With r2SCAN with spin–orbit coupling + Boltzmann transport with a constant mean free path, we obtain for BaPdGe<sub>3</sub> (I4mm) (r2SCAN structure) (remark: the same calculation in r2SCAN missed its lab check; the mean Hall coefficient's sign depends on the scattering that is assumed) an ordinary Hall coefficient for B ∥ a and ω<sub>cτ</sub> ≪ 1 at 295 K (R<sub>H</sub> < 0 for electrons) of -1.37 ×10⁻¹⁰ m³/C, a R<sub>H</sub> (ordinary, B → 0, B ∥ c, T = 295 K, negative if electron-like) of 1.32 ×10⁻¹⁰ m³/C and an orientation-averaged normal Hall coefficient at 295 K (low field, negative for n-type conduction) of -0.471 ×10⁻¹⁰ m³/C.

Calculations on the point defect Ti<sub>Zr</sub> in ordered Hf<sub>0.5</sub>Zr<sub>0.5</sub>O<sub>2</sub> (P-1) (an ordered alloy) with DD-RSH-CAM (remark: this charge state isn't settled) yield a Ti–O nearest-neighbour bond length for charge -2 of 2.15 angstrom and a titanium displacement from the lattice site in the -2 charge state of 0.06 angstrom.

Calculations on one triplet O2 molecule in normal-density amorphous SiO<sub>2</sub> generated by bond switching with rev-vdW-DF2 on r2SCAN+rVV10 geometries (remark: not checked against measurements; the glass is a bond-switching model; the search can miss sites where the gas takes an electron or reacts; in some cells a structure isn't fully relaxed) yield a solution energy at the most stable site (relative to the free gas, negative if bound, median of 5 cells) of -0.24 eV.

Calculations on Be on In's site at the In core of the 30° Shockley partial in InP (F-43m) (Burgers vector 1/6⟨112⟩, line along ⟨110⟩, glide plane (111), core structure: glide set, with its core atoms paired along the line, one defect per 16.7 Å of line) with r²SCAN (remark: this method missed its lab check in Si; includes the potential of a charged line, which depends on the cell) yield a binding energy to the dislocation, positive if they attract, Fermi level 65% of the way up the gap, charge +1 at the core and -1 in the bulk of 0.73 eV and a segregation energy to the dislocation for charge state -1, sign chosen so that positive means attraction of 0.01 eV.

With detailed balance with unit sticking on rev-vdW-DF2, we obtain for O<sub>3</sub> on the (211) surface of rhodium (remark: this method missed its lab check on binding energies; some starts fell apart, so it may be short-lived) a base-10 logarithm of the desorption rate constant in s⁻¹ at 200 °C of -16.2, a base-10 logarithm of the desorption rate constant in s⁻¹ at 300 °C of -10.7 and a base-10 logarithm of the desorption rate constant in s⁻¹ at 400 °C of -6.8.

With optB88-vdW//rev-vdW-DF2, we obtain for N(CH<sub>3</sub>)<sub>2</sub> adlayer on the Mo(321) surface (1.11 nm² cell) an adlayer formation energy per adsorbate at 0.9 nm⁻², from CH<sub>4</sub>(g), NH<sub>3</sub>(g) and H<sub>2</sub>(g) of -0.05 eV, an adlayer formation energy per adsorbate at 1.8 nm⁻², from CH<sub>4</sub>(g), NH<sub>3</sub>(g) and H<sub>2</sub>(g) of -0.08 eV, an adlayer formation energy per adsorbate at 2.7 nm⁻², from CH<sub>4</sub>(g), NH<sub>3</sub>(g) and H<sub>2</sub>(g) of -0.10 eV, an adlayer formation energy per adsorbate at 3.6 nm⁻², from CH<sub>4</sub>(g), NH<sub>3</sub>(g) and H<sub>2</sub>(g) of -0.01 eV, an adlayer formation energy per adsorbate at 4.5 nm⁻², from CH<sub>4</sub>(g), NH<sub>3</sub>(g) and H<sub>2</sub>(g) of 0.24 eV and an adlayer formation energy per adsorbate at 5.4 nm⁻², from CH<sub>4</sub>(g), NH<sub>3</sub>(g) and H<sub>2</sub>(g) of 0.55 eV.

With r2SCAN+rVV10, we obtain for the reaction O-H* + MoO2Cl2 → O-MoO2Cl* + HCl at a full inhibitor layer of (dimethylamino)trimethylsilane (bound by SiMe3(NMe2) + H* → SiC3H9* + C2H7N; 2.7 per nm²), less one molecule per cell, on Mo native oxide, modeled as a-MoO<sub>3</sub> with 4.1 OH/nm² (1.46 nm² cell) (remark: not checked against measurements; a structure isn't fully relaxed; one patch of a glass that a learned potential made) a reaction energy including product desorption, relative to the separated reactants of 0.20 eV.

Calculations on the lanthanum–platinum neutral-atom pair in isolation (lowest electronic state found, classical scattering by the repulsive part of the potential, by centre-of-mass energy) with scalar-relativistic PBE0 (remark: not checked against measurements) yield a transport cross-section σ<sub>tr</sub> at E = 100 eV of 5.47 Å², a transport cross-section σ<sub>tr</sub> at E = 300 eV of 3.76 Å², a transport cross-section σ<sub>tr</sub> at E = 1000 eV of 2.26 Å² and a transport cross-section σ<sub>tr</sub> at E = 3000 eV of 1.28 Å².

Calculations on the reaction Ir(CH<sub>2</sub>CHCH<sub>2</sub>)<sub>2</sub>* + H* → Ir(CH<sub>2</sub>CHCH<sub>2</sub>)* + CH<sub>3</sub>CHCH<sub>2</sub>* on the Al/Ir-terminated IrAl(110) surface with harmonic transition-state theory on r2SCAN+rVV10//rev-vdW-DF2 (remark: the same calculation in rev-vdW-DF2 missed its lab check on barriers; the path may not begin at the reactant's pose) yield a 300 °C reverse rate constant per site at unit coverages, log10(k/s⁻¹) of 5.0.

With r2SCAN+rVV10, we obtain for a surface O atom (bonded to H and Ga; accepting an H bond from O; 0.4 Å below the surface's top heavy atom) of amorphous InGaZnO4 with 6.9 OH per nm² (remark: one small patch, and a learned potential made the glass; the surface is metastable, as it has a lower form) a length of the O–H bond of 0.96 angstrom, a length of the O–Ga bond of 1.82 angstrom and a H···acceptor distance of the hydrogen bond accepted from O of 2.26 angstrom.

With ωB97M-V//r2SCAN+rVV10, we obtain for the reaction Ge-H* + HfCl4 → Ge-HfCl3* + HCl (ligand exchange on a hydrogen-ended surface) on H-terminated Ge(111) with one H per top-layer Ge atom (1.25 nm² cell) (remark: not checked against measurements) a pre-reaction adsorption energy, negative when bound of -0.48 eV, an E<sub>rxn</sub> (separated products vs. separated reactants) of 1.15 eV, an E<sub>rxn</sub> with the gaseous product still adsorbed, relative to the separated reactants of 1.06 eV and a desorption energy of the gaseous product of 0.09 eV.

With rev-vdW-DF2, we obtain for HCN adsorbed on the Si-terminated TaSi<sub>2</sub>(10-12) surface (remark: this method missed its lab check on binding energies) a G<sub>ads</sub> (harmonic), 10 Pa, 200 °C of -0.77 eV, a G<sub>ads</sub> (harmonic), 10 Pa, 300 °C of -0.51 eV and a G<sub>ads</sub> (harmonic), 10 Pa, 400 °C of -0.24 eV.

Calculations on the gas-phase dissociative electron attachment e⁻ + PtCl → Pt⁻ + Cl with ωB97M-V//ωB97X-D3(BJ) (remark: not checked against measurements; unsure, as CCSD(T) disagrees) yield a thermodynamic threshold (T = 0 K) of 1.67 eV.

With GGA-PBEsol, we obtain for Y/Ta co-substituted rutile TiO<sub>2</sub> (1 Y and 1 Ta per 8 f.u., each replacing one Ti) (lowest arrangement found, stress-free, space group Cm, the ideal rutile cell's axes a ≤ b) (remark: not checked against measurements) a lattice parameter along the a axis of 4.703 angstrom, a length of lattice vector b of 4.703 angstrom, a lattice constant c of 3.026 angstrom, a volume per f.u. of 33.44 Å³ and a maximum deviation from 90° of the angles between lattice vectors of 2.1 °.

Calculations on Ru(10-15) with adsorbed cyclo-C(CH)CCCCHCH with RPBE//rev-vdW-DF2 (remark: the same calculation in rev-vdW-DF2 missed its lab check) yield a formation energy relative to CH<sub>4</sub>(g) and H<sub>2</sub>(g) of 9.78 eV.

Calculations on the gas-phase dissociation InCl(NEtMe) → InCl + NEtMe with B2GP-PLYP-D3(BJ)//ωB97X-D3(BJ) (remark: not checked against measurements) yield a 0 K bond dissociation energy of 0.53 eV.

With DD-PBE0 on HSE06 geometries, we obtain for the (Ga<sub>Si</sub> + Ga<sub>Si</sub>) complex in Si (charge -1, spin 1/2, about D3d symmetry, nucleus: Ga with 3 Si at 2.38 Å and 1 Ga at 2.59 Å, part of the defect and with the most spin, mean of 2 alike) a net spin within the atom's Voronoi cell of 0.229 electrons.

With transition-state theory on r2SCAN+rVV10, we obtain for a single Mo adatom on a WS<sub>2</sub> monolayer (remark: this method missed its lab check on barriers; functionals disagree on its spin; only a scale, as the barrier is under 3 kT) a per-path rate constant for hopping in the lowest-barrier direction at 100 °C of 1.6e+11 s⁻¹, a per-path rate constant for hopping in the lowest-barrier direction at 250 °C of 3.3e+11 s⁻¹ and a per-path rate constant for hopping in the lowest-barrier direction at 400 °C of 4.9e+11 s⁻¹.

Calculations on the reaction MoO2Br2 → MoO2* + Br* + Br* (in which further bonds part too) on bare C54-TiSi2(001) (1.57 nm² cell) with rev-vdW-DF2//r2SCAN+rVV10 (remark: r2SCAN+rVV10 missed its lab check on barriers; a lower path may exist; includes a rearrangement of the surface; its electronic state is in doubt; other bonds change too; the slab has a lower form) yield an E<sub>TS</sub> − E<sub>IS</sub>, with the adsorbed state as initial state (IS) of 0.15 eV.

With r²SCAN, we obtain for an extra F atom in amorphous Ta36Si14N50 (in one cell, at the most stable site, with nearby atoms Ta 2.07, Ta 2.09, N 2.49 Å away) (remark: a learned potential made the glass) an AIM charge of F of -0.75 e, a rough estimate of the partial volume of fluorine of 4.5 Å³ and a largest displacement magnitude among host atoms (on N) of 0.22 angstrom.

With PBEsol ΔSCF on r2SCAN geometries, we obtain for the point defect Sn<sub>Hf</sub> in hafnon (HfSiO<sub>4</sub>) (charge -2, atom: Sn with 8 O at 2.31 to 2.51 Å, part of the defect) (remark: such values missed their lab check, which had only other elements) a ΔE<sub>B</sub>(Sn 3d) relative to Sn_Hf (q = 0) of -3.14 eV.

Calculations on aqueous [Sb(OH)3] (trigonal pyramidal, singlet) with ωB97M-V/SMD//B3LYP-D4 with no outer waters yield a net atomic charge of antimony from intrinsic atomic orbitals of 1.64 e, a mean IAO fragment charge per hydroxido ligand of -0.55 e and an IAO charge on the most positive H of 0.399 e.

With DD-PBE0 on HSE06 geometries, we obtain for N on O's site next to a vacancy of O in β-Ga2O3 (C2/m) (charge 0, spin 1/2, on the O site with 3 Ga at a mean 1.91 Å and the O site with 4 Ga at a mean 2.01 Å, about Cs symmetry, nucleus: O with 3 Ga at 1.84 to 1.94 Å, 3.48 Å from the atom with the most spin, mean of 2 alike) (remark: this charge is never the stable one) a ¹⁷O isotropic hyperfine coupling constant of -7.82 MHz, a ¹⁷O anisotropic hfi parameter (A∥ − a)/2 of -1.41 MHz, an oxygen-17 quadrupole coupling constant (QCC) of 6.63 MHz and a net spin within the atom's Voronoi cell of 0.012 electrons.

Calculations on a surface Si atom (bonded to 3 Co and 3 Si, and to C of the adsorbate; 0.1 Å below the adsorbate-free surface's top heavy atom; one of 2 alike) beside intact adsorbed hexafluorobutadiene on adsorbate-free CoSi<sub>2</sub>(111) cut to expose an intact Si-Co-Si sandwich layer (coverage 0.91 per nm²) with r2SCAN on r2SCAN+rVV10 geometries (remark: at best metastable, as a reacted form is lower) yield a Bader atomic charge q(Si) in the electronic ground state of 0.94 e and a Bader charge on core-ionised Si, counting the hole's positive charge of -0.10 e.

Calculations on the aqueous cleavage of the Si-Cl bond of Si(OSiH3)3-Cl (a cluster model of SiO2 with leftover Cl) by OH⁻ (3 further explicit waters, etchant at 1 mol/L, direct path with no adduct) with PBE0-D3(BJ)/SMD//B3LYP-D4 (remark: this method missed its lab check) yield a relative Gibbs energy of the pre-reactive complex (25 °C, separated reactants as zero) of 40.9 kJ mol⁻¹, a free energy of activation (ΔG‡) measured from the separate reactants for replacing the Si-Cl bond with Si-O at 25 °C of 55.3 kJ mol⁻¹ and a Gibbs free energy of the product complex relative to the separated reactants at 25 °C of -97.8 kJ mol⁻¹.

Calculations on the point defect Se<sub>N</sub> in AlN (in its lowest form at each charge) with HSE (remark: not checked against measurements) yield a minimum principal component of the elastic dipole tensor for q = 0 (positive = expansive) of 22.2 eV, a median of the three elastic dipole tensor eigenvalues for the defect with charge 0 (positive when the crystal tends to expand) of 23.6 eV and a largest principal value of the elastic dipole tensor in charge state 0 (positive for lattice expansion) of 25.2 eV.

Calculations on an O vacancy (charge +1; the missing O was bonded to 1 In, 1 Ga and 1 Zn; nearest metals Ga at 1.6 Å, Zn at 1.7 Å, In at 2.3 Å, Zn at 3.4 Å and In at 3.5 Å) in amorphous In-Ga-Zn-O (In:Ga:Zn = 5:1:3) with LAK on r2SCAN geometries (remark: not checked against measurements; a learned potential made the glass; it may ionize in a larger cell; this form is never the stable one in HSE06) yield a standard deviation σ of the entire In, Ga and H hyperfine pattern in ESR of 48.9 mT, a standard deviation of the complete electron paramagnetic resonance line shape from hyperfine coupling to all indium, gallium and hydrogen nuclei but the single largest contributor of 12.1 mT and a spin participation number divided by the number of atoms in the cell (N ≈ 170) of 0.052.

Calculations on a Si dangling bond (backed by three O) with added H near the interface of SiO2 on Si(001) (model 2) (2.6 Å into the amorphous SiO2 from interface 1) with r²SCAN (remark: one site in one model; a lower structure may be missing; the same calculation in HSE06 missed its lab check) yield a reaction energy ΔE for passivation with a reservoir of H<sub>2</sub> molecules (Fermi level in the middle of the silicon band gap, negative when exothermic) of -1.92 eV.

Calculations on [SiO<sub>2</sub>(OH)<sub>2</sub>]²⁻ + C<sub>4</sub>H<sub>6</sub>O<sub>6</sub> ⇌ [Si(C<sub>4</sub>H<sub>3</sub>O<sub>6</sub>)(OH)<sub>3</sub>]²⁻ + H<sub>2</sub>O in water (ligand, in any protonation state: L-tartrate) with ωB97M-V/C-PCM//B3LYP-D4 with no outer waters (remark: not checked against measurements, and ωB97M-V/SMD's mean absolute error on binding constants is 8.1 log units) yield a log K at 25 °C of 36.6.

Calculations on gaseous Hf(OiPr) (name: isopropoxohafnium) with ωB97M-V//ωB97X-D3(BJ) (remark: spin-contaminated) yield a proportion of Hf 5d character in the vertically ionised molecular orbital of 88 %, a fraction of the vertically ionized orbital outside the occupied free-atom shells of 9 % and a r.m.s. radius of the orbital that loses an electron on vertical ionisation of 1.4 angstrom.

Calculations on the layered Ruddlesden-Popper perovskite Ba<sub>3</sub>Zr<sub>2</sub>O<sub>7</sub> ((001) film at 0% biaxial strain, space group Cmcm) with GGA-PBEsol (remark: not checked against measurements; functionals give different space groups) yield a softest optical mode frequency at Γ (24 atoms per cell, LO-TO splitting not included) of 45 cm⁻¹ and a maximum zone-center optical frequency ω<sub>max</sub> for the 24-atom cell excluding LO-TO splitting of 776 cm⁻¹.

Calculations on one Y atom on free-standing monolayer 1H-TaS2 with one Ta vacancy (where it lands, in a periodic sheet of 47 atoms) with rev-vdW-DF2 yield a work function on the side with the atom of 4.88 eV.